| compound | case | theory | remark | mean static permittivity | static permittivity along a | static permittivity along b | static permittivity along c |
|---|---|---|---|---|---|---|---|
| 8-formula-unit BaTiO3 perovskite supercell with 1 Y substituted for Ba and 1 Al for Ti | one SQS configuration, stress-free cell, SG Cm, axes ordered a ≤ b ≤ c (pseudocubic), single domain, 0 K, fixed strain | GGA-PBEsol | the same calculation in r2SCAN+rVV10 missed its lab check; the cell is polar, so this may be a frozen ferroelectric's response | 113 | 148 | 148 | 43.6 |